First-principles data

We ran PBEsol ΔSCF on r2SCAN+rVV10 geometries on a surface Co atom (bonded to 9 Co, and to O of the adsorbate; 0.1 Å above the adsorbate-free surface's top heavy atom; one of 3 alike) beside reacted MoO2Cl2 (split into ClMoO2 (on Co) and Cl (on Co)) on clean Co(0001) (surface coverage 1.19 nm⁻²) (remark: its lab check passed, but had no case like this; its calibration, in a metal, may not carry over; other products may be lower; about the mean of a spin-split line) and found that its core-level Co 2p3/2 binding energy (from the Fermi level, calibrated to one measured line) is 778.11 eV.